DFT results

crystal, symmetry, functional, theoretical energy difference ΔE (absorption onset minus band gap) [eV], absorption threshold for vertical transitions at α = 10 μm⁻¹ [eV], absorption coefficient at 589 nm from direct transitions [per μm], η_max of an ideal 0.5 μm thick solar cell (direct transitions only) [%]
monoclinic KAgPS3, "C2/m, monoclinic", r2SCAN+rVV10 shifted to the HSE06 gap, 0.07, 3.76, 0.00, 9.3
InSb3Se6, P21/m, r2SCAN+rVV10 shifted to the HSE06 gap, 0.04, 1.99, 15, 18.8
monoclinic barium vanadium sulfide, "Cc, monoclinic", r2SCAN shifted to the HSE06 gap, 0.09, 2.31, 0.13, 18.6
orthorhombic K2CuMnS4, "Fddd, orthorhombic", r2SCAN shifted to the HSE06 gap, 0.22, 1.38, 16, 24.2
C20H12Cl4N2, P21/c, r2SCAN+rVV10 shifted to the HSE06 gap, 0.21, 3.01, 0.00, 2.9
monoclinic LiPaI6, "C2, monoclinic", r2SCAN+rVV10 shifted to the HSE06 gap, 0.26, 2.84, 0.00, 8.5
Rb2YUSe4, P2/m, r2SCAN+rVV10 shifted to the HSE06 gap, 0.05, 1.38, 7.3, 29.0
hexagonal WMoTe3Se, "P-6m2, hexagonal", r2SCAN shifted to the HSE06 gap+SOC, 0.76, 1.67, 30, 6.1
monoclinic Na3Ca2ReO6, "C2/m, monoclinic", r2SCAN shifted to the HSE06 gap, 0.02, 1.87, 0.00, 11.3
monoclinic Ca2TiNbO6, "P21/m, monoclinic", r2SCAN+U shifted to the HSE06 gap, 0.42, 1.76, 17, 22.3
Ba2InAlSe5, Cmc21, r2SCAN+rVV10 shifted to the HSE06 gap, 0.16, 3.06, 0.23, 17.0
rhombohedral InUCl6, "R-3, rhombohedral", r2SCAN+U shifted to the HSE06 gap, 0.06, 2.44, 0.00, 12.4
LaTcO4Cl, C2/m, r2SCAN shifted to the HSE06 gap, 0.14, 3.79, 1.1, 10.9
trigonal TlAs2O6, "P-31m, trigonal", r2SCAN shifted to the HSE06 gap, 0.42, 3.53, 0.00, 8.6
monoclinic Cu2CdSnSeS3, "Cm, monoclinic", r2SCAN shifted to the HSE06 gap, 0.01, 1.98, 12, 30.7
monoclinic KTl2InBr4, "P2/m, monoclinic", r2SCAN+rVV10 shifted to the HSE06 gap, 0.08, 3.31, 0.00, 13.4